Simulation summary

[r2SCAN+D3(BJ)] AsSe₂ [C2/m, #12], free-standing 2D crystal, 2-layer-thick film: hole mass (harmonic mean over directions) = 0.282 m_e
[r2SCAN meta-GGA] K₄In₄As₃P [P1, #1]: hole mass (harmonic mean over directions) = 0.786 m_e, energy of mixing from KInP and KInAs in the C2/m structure = 1.144 meV/atom
[rVV10] cobaltic chloride [C2/m, #12], free-standing 2D crystal, 2-layer-thick film (remark: doubtful): hole mass (harmonic mean over directions) = 2.784 m_e
[mBEEF] InGaWO6 [P-421m]: hole mass (harmonic mean over directions) = 1.963 m_e